First-principles data

NaNi2CoF8 (space group Cmmm) by HSE06 => theoretical band gap Eg 2.67 eV
C13H15N3S (space group Cc) by HSE06 => theoretical band gap Eg 3.59 eV
Na4CdTeO6 (space group C2) by r2SCAN => theoretical band gap Eg 2.59 eV
BaCuNiF7 (barium copper nickel fluoride) (space group C2) by HSE06 => theoretical band gap Eg 1.93 eV
NH4Gd(C2O4)2·H2O (space group P2/c) by HSE06 => theoretical band gap Eg 4.90 eV
La2Ir4ZnSb3 (space group P-4m2) by r2SCAN => theoretical band gap Eg 0.00 eV
C8H15ClN2O (space group P-1) by HSE06 => theoretical band gap Eg 5.36 eV
Tl2PuBr6 (thallium plutonium bromide) (space group P-31m) by r²SCAN+rVV10 => theoretical band gap Eg 0.59 eV
Ac2PuN4 (space group I4/mmm) by HSE06 => theoretical band gap Eg 0.67 eV
CuGaF6 (copper gallium fluoride) (space group R-3) by HSE06 => theoretical band gap Eg 3.90 eV
RbMnBeAs2 (rubidium manganese beryllium arsenide) (space group I-4m2) by HSE06 => theoretical band gap Eg 0.00 eV
SrNiTiS3 (strontium nickel titanium sulfide) (space group P2_1/m) by HSE06 => theoretical band gap Eg 1.03 eV
Cu2Au4Ge (copper gold germanide) (space group Cmmm) by HSE06 => theoretical band gap Eg 0.00 eV
BaB2Se6 (space group Cmce) by HSE06 => theoretical band gap Eg 2.71 eV
K4NaCe3Se8 (potassium sodium cerium selenide) (space group R-3m) by HSE06 => theoretical band gap Eg 1.39 eV
Ti-Mn-Al compound TiMnAl2 (space group P4/mmm) by r2SCAN => theoretical band gap Eg 0.00 eV
Ce4US5 (cerium uranium sulfide) (space group I4/m) by HSE06 => theoretical band gap Eg 0.00 eV
CsCp (C5H5Cs) (space group Pnma) by HSE06 => theoretical band gap Eg 5.04 eV
ordered Ca4As0.5P2.5 (space group I-4) by HSE06 => theoretical band gap Eg 0.00 eV
C6H7Br2NO (space group P21/c) by r²SCAN+rVV10 => theoretical band gap Eg 4.09 eV
NaBaScF6 (space group P-31c) by HSE06 => theoretical band gap Eg 9.17 eV
CsCaI2Cl (space group P4/mmm) by HSE06 => theoretical band gap Eg 4.99 eV
Sr2InWO6 (strontium indium tungsten oxide) (space group P2_1/c) by HSE06 => theoretical band gap Eg 1.56 eV
Cs2SiO2(OH)2 (space group P-1) by HSE06 => theoretical band gap Eg 5.58 eV